Calculated properties

Formula & System & Functional & Remark & Result \\
\hline
(3-aminopropyl)triethoxysilane adsorbed on bare α-MoO3(010) & not dissociated, surface concentration 0.77E14 cm-2 & r²SCAN+rVV10 & - & shortest N_ads–Mo_surf bond distance 2.26 Å; shortest H···O hydrogen-bond distance (adsorbate N-H donor) 2.14 Å; largest change in C-N bond length on adsorption 0.025 Å; largest change in C-H bond length on adsorption -0.011 Å \\
N2 adsorbed on the Mo(111) surface & - & rev-vdW-DF2 & - & smallest bond length between N of the adsorbate and Mo of the surface 2.15 Å; adsorbate N–N bond length 1.40 Å \\
SiIN(CH3)2 on the Si-terminated (110) surface of Mo3Si & - & rev-vdW-DF2 & - & smallest bond length between N of the adsorbate and Mo of the surface 2.37 Å; shortest silicon-silicon bond from adsorbate to surface 2.35 Å; smallest bond length between Si of the adsorbate and Mo of the surface 2.47 Å; maximum C-N bond length within the adsorbate 1.49 Å; intra-adsorbate N–Si bond length 1.84 Å; intra-adsorbate Si–I bond length 2.52 Å \\
pyridine adsorbed on bare β-Mo2N(001) & not dissociated, surface concentration 0.69E14 cm-2 & vdW-DF2 & the surface is metastable, as it has a lower form & shortest N_ads–Mo_surf bond distance 2.18 Å \\